Simulation summary

CoPtI6 [No. 5]; r2SCAN+U+rVV10; computed band-gap energy 1.00 eV
PbHgF4 [No. 11]; DFT-LDA; computed band-gap energy 1.74 eV
Cu2ZnTiS4 [No. 31]; HSE06 hybrid DFT; computed band-gap energy 1.88 eV
silver iodide (AgI) [No. 194]; HSE06 hybrid DFT; computed band-gap energy 2.00 eV; vs experimental value: AgI (phase not stated): band gap = 2.82 eV
LuCoSi [P-62m]; r2SCAN meta-GGA; computed band-gap energy 0.00 eV
MgGa2Te4 [I-4]; HSE06 hybrid DFT; computed band-gap energy 2.25 eV
CsTl4F5 [No. 79]; HSE06 hybrid DFT; computed band-gap energy 3.92 eV
Ba2MnSbO6 [No. 166]; PBE+U; computed band-gap energy 1.48 eV
potassium hexafluoroantimonate (KSbF6) [No. 216]; PBE0; computed band-gap energy 8.78 eV
Cs2BaVI6 [No. 159]; DFT (PBE); computed band-gap energy 1.37 eV
Lu2SnBr8 [P2]; optB86b-vdW; computed band-gap energy 2.62 eV
nickel orthosilicate (Ni2SiO4) [No. 62]; r2SCAN+U; computed band-gap energy 3.88 eV